DFT results

We ran TASK on interstitial oxygen near the interface of SiO<sub>2</sub> with Si<sub>0.75</sub>Ge<sub>0.25</sub>(001) pseudomorphically strained to Si (3.7 Å from interface 2 on the a-SiO<sub>2</sub> side, q = 0: 1 O + 1 Si neighbours, q = -2: 2 Si neighbours) (remark: one site in one model; the defect moves or rebonds away from this site; its depth differs with its charge; the same calculation in HSE06 missed its lab check) and found that its transition level above valence band of Si0.75Ge0.25 (-1/-2) is 0.24 eV.

When B on Si's site with added H near the interface of pseudomorphic Si0.75Ge0.25 on Si(001) (Si side of interface 1, d = 0.7 Å) is calculated with r²SCAN (remark: one site in one model; a metastable level in HSE06; the passivant doesn't stay bonded at the defect; the same calculation in HSE06 missed its lab check), the transition level above valence band of Si0.75Ge0.25 (-1/-2) is 0.26 eV.

We ran HSE06 on P on Si's site with added H near the HfO<sub>2</sub>/SiO<sub>2</sub>/Si<sub>0.75</sub>Ge<sub>0.25</sub>(001) interface, with Si<sub>0.75</sub>Ge<sub>0.25</sub> strained to Si (7.3 Å into Si<sub>0.75</sub>Ge<sub>0.25</sub> from interface 1 (top (001) face of Si<sub>0.75</sub>Ge<sub>0.25</sub>, in contact with SiO<sub>2</sub>)) (remark: one site in one model; a metastable level; the passivant doesn't stay bonded at the defect; this method missed its lab check) and found that its transition level above valence band of Si0.75Ge0.25 (+2/+1) is 0.28 eV.